Computed values

Formula & Space group & Case & Method & Remark & E$_{vac}$ − E$_{CBM}$ [eV] \\
\hline
Ca4MgTe5 & R-3m & (11-20) surface, 8.8 Å film & rSCAN & - & 2.68 \\
Al$_3$As$_5$BGa & R3m & (11-20) facet, 7.8 Å slab & r2SCAN+D4 & - & 4.17 \\
potassium cuprate(III) & Cmcm & (100) facet, 8.9 Å slab & r²SCAN & - & 3.04 \\
Tl2ReBr6 & C2/m & sheet, 2 layers & LDA & not the ground state & 5.28 \\